{"formula": "orthorhombic CsBa5Ta4Nb2O18", "sg": "Pmmm, no. 47", "xc": "r2SCAN", "net magnetization [μB/atom]": 0.00}
{"formula": "monoclinic K2SnSi3O9·H2O", "sg": "P21/c, no. 14", "xc": "HSE06", "calculated E_g^dir [eV]": 6.06}